Simulation summary

trigonal In₂ZrF₆ in P-3m1, #164 by DFT-r2SCAN -> effective mass of conduction electrons within the a–b plane 0.54 m₀, conduction-band effective mass along c 1.6 m₀
monoclinic PdPtF₆ in P2₁/c, #14 by DFT-r2SCAN -> electron effective mass perpendicular to the ab plane 1.9 m₀, electron effective mass me* along the a direction 3.6 m₀, effective electron mass in the b direction 4.7 m₀
trigonal KAl(SeO₄)₂ in P-3, #147 by DFT-r2SCAN -> effective mass of conduction electrons within the a–b plane 0.60 m₀, conduction-band effective mass along c 0.75 m₀
tetragonal UV₂O₆ in P4₂/mnm, #136 by r2SCAN+U -> effective mass of conduction electrons within the a–b plane 27 m₀
triclinic Cs₃Pu₂Cl₈ in P-1, #2 by r2SCAN+rVV10 -> electron effective mass me* along the a direction 4.0 m₀
K2AuSb in Cmcm by r2SCAN+rVV10 -> conduction-band effective mass along c 0.17 m₀, electron effective mass me* along the a direction 0.67 m₀, effective electron mass in the b direction 0.77 m₀
triclinic C₁₂H₁₇N₃O₃ in P-1, #2 by r2SCAN+rVV10 -> me* at 10° from a 2.4 m₀, me* at 8° from b 6.8 m₀
triclinic LiFeV(P₂O₇)₂ in P1, #1 by r2SCAN+U -> electron effective mass me* along the a direction 1.8 m₀